Formula	Symmetry	System	Theory	Result	observed
Ta7NbN8	C2	-	r²SCAN	lattice parameter a 6.473 Å; b 5.088 Å; c-axis lattice parameter 10.54 Å	-
PtPdCuSn	I$\bar{4}$m2	Ga$_{Pt}$, substitution level 1/8	r²SCAN	lattice parameter a 4.031 Å; c-axis lattice parameter 7.636 Å; average nearest-neighbor distance at the 12-coordinate dopant site 2.781 Å; volume change per atom 0.597 %	-
Sb$_2$Se$_2$Te	R3m	Bi$_{Sb}$ (next to 6 Se), substitution level 1/14	r²SCAN+D3(BJ)	lattice parameter a 4.122 Å; c-axis lattice parameter 29.60 Å; average nearest-neighbor distance at the 6-coordinate dopant site 2.954 Å; volume change per atom 0.598 %	-
Rb$_2$TiBr$_6$	Fm$\bar{3}$m	In$_{Ti}$, substitution level 1/4	r²SCAN	lattice parameter a 10.59 Å; average nearest-neighbor distance at the 6-coordinate dopant site 2.681 Å; volume change per atom 0.866 %	-
In$_3$PAsSb	Pmm2	-	r²SCAN	lattice parameter a 4.381 Å; b 4.382 Å; c-axis lattice parameter 18.53 Å	-
Zr$_3$NiSi$_3$	C2/m	-	r²SCAN	lattice parameter a 9.859 Å; b 3.849 Å; c-axis lattice parameter 12.95 Å; β angle of the conventional unit cell 110.1 °	-
TaCoP	Pnma	-	r²SCAN	lattice parameter a 6.082 Å; b 3.568 Å; c-axis lattice parameter 6.902 Å; volumetric mass density 12.01 g/cc; average distance from each atom to its closest neighbor 2.338 Å; avg. distance from Ta to its 13 NNs 2.735 Å	-
Be$_2$Hf	Cmmm	-	r²SCAN	lattice parameter a 3.776 Å; b 6.540 Å; c-axis lattice parameter 3.173 Å; volumetric mass density 8.330 g/cc; average distance from each atom to its closest neighbor 2.351 Å; avg. distance from Hf to its 12 NNs 2.696 Å	Be2Hf (P6/mmm): density 8.322 g/cm³ (X-ray density)
BaCaLa2Rh	P2/m	Sc substituting for Ca, 1 in 6	r²SCAN	lattice parameter a 5.639 Å; b 5.640 Å; c-axis lattice parameter 5.978 Å; average nearest-neighbor distance at the 2-coordinate dopant site 2.785 Å; volume change per atom -1.537 %	-
Fe$_3$Pd$_5$	P4/mmm	Cu$_{Fe}$ (site 1 of 2), 8.33% Cu-doped	GGA-PBEsol	lattice parameter a 2.701 Å; c-axis lattice parameter 14.87 Å; average nearest-neighbor distance at the 12-coordinate dopant site 2.634 Å; volume change per atom -0.107 %	-
Ba$_2$RhAuN	P4/mmm	-	r²SCAN	lattice parameter a 5.737 Å; c-axis lattice parameter 3.792 Å; volumetric mass density 7.830 g/cc; average distance from each atom to its closest neighbor 2.594 Å; avg. distance from Au to its 8 NNs 3.439 Å	-
Y3Cu8Ga	Cm	Ta substituting for Y (next to 12 Cu, 1 Ga and 3 Y), 1 in 9	r²SCAN	lattice parameter a 8.748 Å; b 5.055 Å; c-axis lattice parameter 8.960 Å; average nearest-neighbor distance at the 16-coordinate dopant site 3.068 Å; volume change per atom -1.381 %	-